{"formula": "ordered AgSe0.5S0.5", "sg": "Cm, #8", "xc": "DFT-r2SCAN", "unscreened Drude plasma energy [eV]": 3.33, "smallest eigenvalue of the unscreened plasma frequency tensor [eV]": 2.14, "energy of the lowest-lying plasmon [eV]": 3.26, "width of the transparent window on the high-energy side of the plasmon [eV]": 0.02, "plasmonic quality factor −ε1/ε2 at 633 nm": 0.68, "αs (opaque sample) [%]": 42}
{"formula": "TiPd12Sn3", "sg": "P4/mmm", "xc": "DFT-r2SCAN", "unscreened Drude plasma energy [eV]": 2.35, "smallest eigenvalue of the unscreened plasma frequency tensor [eV]": 2.03, "plasmonic quality factor −ε1/ε2 at 633 nm": 0.14, "αs (opaque sample) [%]": 36, "VLT (10 nm film) [%]": 14, "energy width ΔE of the hyperbolic window [eV]": 0.00}
{"formula": "intermetallic ZnGaSn", "sg": "F-43m, #216", "xc": "DFT-r2SCAN", "unscreened Drude plasma energy [eV]": 9.54, "energy of the lowest-lying plasmon [eV]": 13.22, "plasmonic quality factor −ε1/ε2 at 633 nm": 1.8, "αs (opaque sample) [%]": 15, "VLT (10 nm film) [%]": 18, "mean imaginary dielectric constant ε₂ due to interband transitions at wavelengths of 800 to 2500 nm": 44}
{"formula": "potassium lithium gallium germanide KLi2Ga2Ge2", "sg": "R-3m, #166", "xc": "DFT-r2SCAN", "unscreened Drude plasma energy [eV]": 2.39, "smallest eigenvalue of the unscreened plasma frequency tensor [eV]": 1.53, "energy of the lowest-lying plasmon [eV]": 12.47, "interband absorption edge [eV]": 0.40, "αs (opaque sample) [%]": 59, "VLT (10 nm film) [%]": 27}